Calculated properties

| Formula | Space group | Functional | Result |
|---|---|---|---|
| Y3ZrO6 | R-3 | r²SCAN | electric field gradient V_zz at Y -6.69 ×10²¹ V/m²; Y quadrupolar asymmetry parameter η_Q 0.93 |
| Zr3Rh2PdZnAl2 | Amm2, orthorhombic | r²SCAN | electric field gradient V_zz at Rh 16.3 ×10²¹ V/m²; Rh quadrupolar asymmetry parameter η_Q 0.15; electric field gradient V_zz at Pd 6.47 ×10²¹ V/m²; Pd quadrupolar asymmetry parameter η_Q 0.48; magnitude of the Pd quadrupole coupling constant 103 MHz; highest nuclear quadrupole resonance frequency of palladium 29.8 MHz |
| SrPdCuZn | R3m | r²SCAN | electric field gradient V_zz at Sr -7.56 ×10²¹ V/m²; Sr quadrupolar asymmetry parameter η_Q 0.00; magnitude of the Sr quadrupole coupling constant 55.8 MHz; highest nuclear quadrupole resonance frequency of strontium 9.29 MHz; electric field gradient V_zz at Pd 8.09 ×10²¹ V/m²; Pd quadrupolar asymmetry parameter η_Q 0.00 |
| manganese chromium telluride MnCrTe4 | P2/m, monoclinic | r2SCAN+rVV10 | electric field gradient V_zz at Mn 0.51 ×10²¹ V/m²; Mn quadrupolar asymmetry parameter η_Q 0.96; magnitude of the Mn quadrupole coupling constant 4.10 MHz; highest nuclear quadrupole resonance frequency of manganese 1.09 MHz; electric field gradient V_zz at Cr 0.46 ×10²¹ V/m²; Cr quadrupolar asymmetry parameter η_Q 0.08 |
| Ca8In2Bi | C2/m | r²SCAN | electric field gradient V_zz at In -9.06 ×10²¹ V/m²; In quadrupolar asymmetry parameter η_Q 0.49; magnitude of the In quadrupole coupling constant 169 MHz; highest nuclear quadrupole resonance frequency of indium 27.6 MHz; electric field gradient V_zz at Bi -13.1 ×10²¹ V/m²; Bi quadrupolar asymmetry parameter η_Q 0.74 |
| Ca2Rh3In | R-3m | r²SCAN | electric field gradient V_zz at In -14.6 ×10²¹ V/m²; In quadrupolar asymmetry parameter η_Q 0.00; magnitude of the In quadrupole coupling constant 272 MHz; highest nuclear quadrupole resonance frequency of indium 45.4 MHz |
| cesium zinc americium telluride CsZnAmTe3 | Cmcm, orthorhombic | r2SCAN+rVV10 | electric field gradient V_zz at Cs 3.01 ×10²¹ V/m²; Cs quadrupolar asymmetry parameter η_Q 0.61; magnitude of the Cs quadrupole coupling constant 0.249 MHz; highest nuclear quadrupole resonance frequency of cesium 0.051 MHz; electric field gradient V_zz at Zn -2.67 ×10²¹ V/m²; Zn quadrupolar asymmetry parameter η_Q 0.33 |
| ZrAt2Cl | Cmcm, orthorhombic | r2SCAN+rVV10 | electric field gradient V_zz at Zr -11.2 ×10²¹ V/m²; Zr quadrupolar asymmetry parameter η_Q 0.49; magnitude of the Zr quadrupole coupling constant 47.5 MHz; highest nuclear quadrupole resonance frequency of zirconium 13.7 MHz; electric field gradient V_zz at At 45.6 ×10²¹ V/m²; At quadrupolar asymmetry parameter η_Q 0.85 |
| intermetallic LaMgPd2 | Pmmn, orthorhombic | r²SCAN | electric field gradient V_zz at La -6.99 ×10²¹ V/m²; La quadrupolar asymmetry parameter η_Q 0.37; magnitude of the La quadrupole coupling constant 34.8 MHz; highest nuclear quadrupole resonance frequency of lanthanum 7.35 MHz; electric field gradient V_zz at Mg 1.78 ×10²¹ V/m²; Mg quadrupolar asymmetry parameter η_Q 0.43 |
| WPdPt14 | P4/mmm | r²SCAN | electric field gradient V_zz at W -2.91 ×10²¹ V/m²; W quadrupolar asymmetry parameter η_Q 0.00; electric field gradient V_zz at Pd 1.79 ×10²¹ V/m²; Pd quadrupolar asymmetry parameter η_Q 0.00; magnitude of the Pd quadrupole coupling constant 28.6 MHz; highest nuclear quadrupole resonance frequency of palladium 8.58 MHz |
| NaCoPaO4 | Imma | r2SCAN+U | electric field gradient V_zz at Na 0.71 ×10²¹ V/m²; Na quadrupolar asymmetry parameter η_Q 0.45; magnitude of the Na quadrupole coupling constant 1.80 MHz; highest nuclear quadrupole resonance frequency of sodium 0.928 MHz; electric field gradient V_zz at Co 7.79 ×10²¹ V/m²; Co quadrupolar asymmetry parameter η_Q 0.94 |
| sodium manganese neptunium selenide Na3Mn2NpSe6 | C2/m, monoclinic | r²SCAN | electric field gradient V_zz at Mn 0.63 ×10²¹ V/m²; Mn quadrupolar asymmetry parameter η_Q 0.12; magnitude of the Mn quadrupole coupling constant 5.00 MHz; highest nuclear quadrupole resonance frequency of manganese 1.50 MHz |
| ordered Ba0.5Ca0.5Cu | Amm2, orthorhombic | r²SCAN | electric field gradient V_zz at Ba 3.06 ×10²¹ V/m²; Ba quadrupolar asymmetry parameter η_Q 0.05; magnitude of the Ba quadrupole coupling constant 17.4 MHz; highest nuclear quadrupole resonance frequency of barium 8.72 MHz; electric field gradient V_zz at Ca 2.23 ×10²¹ V/m²; Ca quadrupolar asymmetry parameter η_Q 0.46 |
| BiSb3Te3S3 | Cm, monoclinic | r2SCAN+rVV10 | electric field gradient V_zz at Bi 4.24 ×10²¹ V/m²; Bi quadrupolar asymmetry parameter η_Q 0.35; magnitude of the Bi quadrupole coupling constant 43.3 MHz; highest nuclear quadrupole resonance frequency of bismuth 7.14 MHz |
| TlBr3 | R-3 | r2SCAN+rVV10 | electric field gradient V_zz at Tl 0.59 ×10²¹ V/m²; Tl quadrupolar asymmetry parameter η_Q 0.00; electric field gradient V_zz at Br -32.1 ×10²¹ V/m²; Br quadrupolar asymmetry parameter η_Q 0.24; magnitude of the Br quadrupole coupling constant 240 MHz; highest nuclear quadrupole resonance frequency of bromine 121 MHz |
| C11H11Br2NO5 | P-1, triclinic | r2SCAN+rVV10 | electric field gradient V_zz at N -11.5 ×10²¹ V/m²; N quadrupolar asymmetry parameter η_Q 0.48; magnitude of the N quadrupole coupling constant 5.69 MHz; highest nuclear quadrupole resonance frequency of nitrogen 4.95 MHz |
| TbFe2Ge2 | I4/mmm | r²SCAN | electric field gradient V_zz at Fe -0.30 ×10²¹ V/m²; Fe quadrupolar asymmetry parameter η_Q 0.00; electric field gradient V_zz at Ge 6.73 ×10²¹ V/m²; Ge quadrupolar asymmetry parameter η_Q 0.00; magnitude of the Ge quadrupole coupling constant 31.9 MHz; highest nuclear quadrupole resonance frequency of germanium 5.32 MHz |
| Mg2NF | R-3m, rhombohedral | r²SCAN | electric field gradient V_zz at Mg 2.53 ×10²¹ V/m²; Mg quadrupolar asymmetry parameter η_Q 0.00; magnitude of the Mg quadrupole coupling constant 12.2 MHz; highest nuclear quadrupole resonance frequency of magnesium 3.66 MHz; electric field gradient V_zz at N 2.57 ×10²¹ V/m²; N quadrupolar asymmetry parameter η_Q 0.00 |
| copper nickel palladium selenide CuNiPdSe4 | Imma, orthorhombic | r²SCAN | electric field gradient V_zz at Cu -0.51 ×10²¹ V/m²; Cu quadrupolar asymmetry parameter η_Q 0.38; magnitude of the Cu quadrupole coupling constant 2.73 MHz; highest nuclear quadrupole resonance frequency of copper 1.40 MHz; electric field gradient V_zz at Ni -2.04 ×10²¹ V/m²; Ni quadrupolar asymmetry parameter η_Q 0.25 |
| rubidium magnesium scandium fluoride Rb2Mg3ScF12 | R-3m, rhombohedral | r²SCAN | electric field gradient V_zz at Rb -0.03 ×10²¹ V/m²; electric field gradient V_zz at Mg 0.61 ×10²¹ V/m²; Mg quadrupolar asymmetry parameter η_Q 0.52; magnitude of the Mg quadrupole coupling constant 2.95 MHz; highest nuclear quadrupole resonance frequency of magnesium 0.844 MHz; electric field gradient V_zz at Sc 1.38 ×10²¹ V/m² |
| MgH10As4O16 | P-1 | r2SCAN+rVV10 | electric field gradient V_zz at Mg -0.80 ×10²¹ V/m²; Mg quadrupolar asymmetry parameter η_Q 0.47; magnitude of the Mg quadrupole coupling constant 3.86 MHz; highest nuclear quadrupole resonance frequency of magnesium 1.11 MHz |
| intermetallic SrAg5In2 | Immm, orthorhombic | r²SCAN | electric field gradient V_zz at Sr -2.99 ×10²¹ V/m²; Sr quadrupolar asymmetry parameter η_Q 0.73; magnitude of the Sr quadrupole coupling constant 22.1 MHz; highest nuclear quadrupole resonance frequency of strontium 3.51 MHz; electric field gradient V_zz at In -11.5 ×10²¹ V/m²; In quadrupolar asymmetry parameter η_Q 0.57 |
| intermetallic Mg3Ga12Al | P4/mmm, tetragonal | r²SCAN | electric field gradient V_zz at Al -0.01 ×10²¹ V/m² |
| intermetallic Ba2Au6ZnAl | R-3m, rhombohedral | r²SCAN | electric field gradient V_zz at Ba -3.22 ×10²¹ V/m²; Ba quadrupolar asymmetry parameter η_Q 0.00; magnitude of the Ba quadrupole coupling constant 18.4 MHz; highest nuclear quadrupole resonance frequency of barium 9.18 MHz; electric field gradient V_zz at Zn -6.33 ×10²¹ V/m²; Zn quadrupolar asymmetry parameter η_Q 0.00 |
| C26H36N2O10Zn | C2, monoclinic | r2SCAN+rVV10 | electric field gradient V_zz at N -8.96 ×10²¹ V/m²; N quadrupolar asymmetry parameter η_Q 0.29; magnitude of the N quadrupole coupling constant 4.43 MHz; highest nuclear quadrupole resonance frequency of nitrogen 3.64 MHz; electric field gradient V_zz at Zn -6.20 ×10²¹ V/m²; Zn quadrupolar asymmetry parameter η_Q 0.84 |
| manganese protactinium oxide MnPaO5 | C2/c, monoclinic | r²SCAN | electric field gradient V_zz at Mn -2.92 ×10²¹ V/m²; Mn quadrupolar asymmetry parameter η_Q 0.99; magnitude of the Mn quadrupole coupling constant 23.3 MHz; highest nuclear quadrupole resonance frequency of manganese 6.18 MHz |
| Sr3GeS4 | Pmn2_1, orthorhombic | r2SCAN+rVV10 | electric field gradient V_zz at Ge 14.9 ×10²¹ V/m²; Ge quadrupolar asymmetry parameter η_Q 0.55; magnitude of the Ge quadrupole coupling constant 70.6 MHz; highest nuclear quadrupole resonance frequency of germanium 11.5 MHz |
| NbBO4 | I4_1/amd, tetragonal | r²SCAN | electric field gradient V_zz at Nb -2.34 ×10²¹ V/m²; Nb quadrupolar asymmetry parameter η_Q 0.00; magnitude of the Nb quadrupole coupling constant 18.1 MHz; highest nuclear quadrupole resonance frequency of niobium 3.01 MHz; electric field gradient V_zz at B -0.072 ×10²¹ V/m²; B quadrupolar asymmetry parameter η_Q 0.00 |
| ordered Cs1.5Rb0.5CdPb | Pm, monoclinic | r²SCAN | electric field gradient V_zz at Rb -1.67 ×10²¹ V/m²; Rb quadrupolar asymmetry parameter η_Q 0.63; magnitude of the Rb quadrupole coupling constant 5.39 MHz; highest nuclear quadrupole resonance frequency of rubidium 2.87 MHz; electric field gradient V_zz at Cd -22.6 ×10²¹ V/m²; Cd quadrupolar asymmetry parameter η_Q 0.31 |
| intermetallic Zr2Pd3Zn | P4mm, tetragonal | r²SCAN | electric field gradient V_zz at Zn -1.36 ×10²¹ V/m²; Zn quadrupolar asymmetry parameter η_Q 0.00; magnitude of the Zn quadrupole coupling constant 4.02 MHz; highest nuclear quadrupole resonance frequency of zinc 1.21 MHz |
| Sr6P3O | Cmc2_1, orthorhombic | r2SCAN+rVV10 | electric field gradient V_zz at O -1.21 ×10²¹ V/m²; O quadrupolar asymmetry parameter η_Q 0.03; magnitude of the O quadrupole coupling constant 0.749 MHz; highest nuclear quadrupole resonance frequency of oxygen 0.225 MHz |
| intermetallic TiTaCrRu | P4mm, tetragonal | r²SCAN | electric field gradient V_zz at Ru -2.76 ×10²¹ V/m²; Ru quadrupolar asymmetry parameter η_Q 0.00; magnitude of the Ru quadrupole coupling constant 30.7 MHz; highest nuclear quadrupole resonance frequency of ruthenium 9.20 MHz |